- 4H-SiC (000-1) surface with the remaining sites H-covered, reaction SiHCl3(g) → SiCl3* + H* (dissociative adsorption) at two neighbouring top atoms (bare C and bare C), 0.98 nm² cell: r2SCAN+rVV10 interatomic distance of the newly created Si-C bond in the reaction product 1.85 Å, interatomic distance of the newly created H-C bond in the reaction product 1.10 Å
- a-SiO2, surface OH number density = 4.1 per nm², etch step (*O)SiF3 + CF2(g) → SiF3-CF2-*O (CF2 inserting into the Si-O back bond; once the site has reacted with 2 HF), at a site where one Si atom starts bonded to F at 1.56, F at 1.57, F at 1.57, O at 1.60 Å, 1.45 nm² cell: r2SCAN+rVV10 (remark: one patch of a glass that a learned potential made; one site of one small amorphous model; the surface is metastable, as it has a lower form) new silicon–carbon bond length in the product 1.91 Å, new oxygen–carbon bond length in the product 1.34 Å
- H-terminated Si(100)-(2×1), one H per surface dimer atom, reaction Si-H* + Hf(MeCp)2Me2 → Si-Me* + HfH(MeCp)2Me (Hf(MeCp)2Me2 = dimethylbis(methylcyclopentadienyl)hafnium), 1.18 nm² cell: r2SCAN+rVV10 interatomic distance across the newly formed Si–C bond in the relaxed product 1.89 Å